{"formula": "AlGaIn2Sb4", "sg": "Cm", "xc": "DFT (LDA)", "enthalpy of formation [eV atom⁻¹]": -0.1}
{"formula": "NbCd3", "sg": "Pm-3m", "xc": "DFT-PBEsol", "enthalpy of formation [eV atom⁻¹]": 0.1}
{"formula": "InCuCoCr", "sg": "P4/nmm", "case": "1 + 1 superlattice", "xc": "DFT-r2SCAN", "remark": "doubtful: it relaxed to a cell whose proportions differ from the given one's by over 8%", "density of states N(E) averaged over approximately EF ± 0.4 eV [states/eV per atom]": 0.614, "near-EF spin polarization [%]": 38.07, "maximum spin magnetic moment on a single atom [μB]": 2.967}
{"formula": "Ga4ScHf", "sg": "Pmma", "case": "2 + 2 superlattice", "xc": "DFT-r2SCAN", "density of states N(E) averaged over approximately EF ± 0.4 eV [states/eV per atom]": 0.308}